DFT results

- Zr3Ta2AlC2 (P3m1), (11-20) surface, 4.7 Å film: PBEsol surface energy 2.47 J/m2
- 3R-AgScO₂, (112̄0) surface plane, 4.8 Å slab: optB88-vdW surface energy 1.38 J/m2
- BeCa₂N₂ (I4/mmm), (100) surface plane, 3.5 Å slab: PET-MAD-S 1.6 (machine-learned potential) surface energy 1.08 J/m2
- Bi₂Ba₅O₂ (C2/m), (001) surface plane, 15.5 Å slab: HSE06 surface energy 0.41 J/m2
- Ni₃W (P6₃/mmc), (101̄0) surface plane, 8.7 Å slab: vdW-DF-cx (remark: doubtful: it includes the strain energy of another functional's geometry) surface energy 2.69 J/m2
- Ni₂CoSe₄ (C2/m), (001) surface plane, 10.6 Å slab: PBEsol surface energy 1.08 J/m2
- LaO (I4̄3m), (110) surface plane, 10.5 Å slab: PBEsol surface energy 0.74 J/m2
- BaAg3Sb2 (C2/m), (110) surface, 13.2 Å film: HSE06 (remark: doubtful: it includes the strain energy of another functional's geometry) surface energy 0.53 J/m2